Computed values

| Formula | Symmetry | Case | Method | Remark | Result |
|---|---|---|---|---|---|
| Ge3C | Imm2, No. 44 | - | DFT-LDA | - | near-Fermi-level density of states (DOS, window half-width ≈ 0.4 eV) 0.121 states/eV per atom; ΔE_mix vs. P63/mmc Ge and P63/mmc C 426.9 meV/atom |
| Hg3ZrS2Cl6 | P21/c, No. 14 | neutral vacancy on the zirconium sublattice, cell size N_atoms = 48 | GGA-PBEsol | doubtful: the cell, or its vacuum, may be too small for this result | calculated widest DOS gap near the Fermi level E_F 2.193 eV; calculated highest occupied to lowest unoccupied eigenvalue gap 0.117 eV |
| Mn3Ga2Al(100) | Cmmm, No. 65 | film 5.7 angstroms in thickness | HISS | - | near-Fermi-level density of states (DOS, window half-width ≈ 0.2 eV) 0.272 states/eV per atom; spin polarization ratio near the Fermi energy 4.63 %; largest on-site spin moment 4.277 Bohr magnetons |
| Mg5Sc4 | I4/mmm | (101) surface, 8.4 Å film | HSE | - | vacuum work function 3.37 eV |
| MgTi3Co4 | R-3m, No. 166 | palladium replacing cobalt (next to 6 Co, 1 Mg and 7 Ti), 1 of 16 replaced | N12 | - | near-Fermi-level density of states (DOS, window half-width ≈ 0.4 eV) 0.875 states/eV per atom; spin polarization ratio near the Fermi energy 15.90 %; net spin magnetic moment per cell 7.474 Bohr magnetons; largest on-site spin moment 0.752 Bohr magnetons |
| GaAl5N6 | P3m1 | C substituting for N (site 5 of 6), 16.7% C | r²SCAN | doubtful | net spin magnetic moment per cell 0.241 Bohr magnetons; largest on-site spin moment 0.126 Bohr magnetons |
| HfZr3P3O | Immm, No. 71 | - | GGA-PBEsol | - | mean atomic volume 16.3 Å³/atom |
| Hf2VZn | P4/mmm, No. 123 | - | GGA-PBEsol | - | calculated bandgap energy 0.00 eV |
| spinel Ni2GeO4 | - | lithium replacing nickel, 1 of 8 replaced | GGA-PBEsol | - | net spin magnetic moment per cell 13 Bohr magnetons; largest on-site spin moment 1.522 Bohr magnetons |
| PtN2 | Pa-3 | Br substituting for Pt, 1 in 8 | HSE | - | calculated widest DOS gap near the Fermi level E_F 0.338 eV; calculated highest occupied to lowest unoccupied eigenvalue gap 0.000 eV |
| TaMo6 | R-3 | Nb substituting for Ta, 1 in 5 | r²SCAN | - | a-axis length 11.84 Å; c 2.755 Å; mean distance between the dopant and its 8 nearest neighbours 2.755 Å; volume change per atom -0.002 % |
| Ta3NbV6Si6 | Amm2, No. 38 | lead replacing vanadium (14-fold site), Pb doping level: 8.33% | r2SCAN+SOC | - | near-Fermi-level density of states (DOS, window half-width ≈ 0.4 eV) 0.660 states/eV per atom |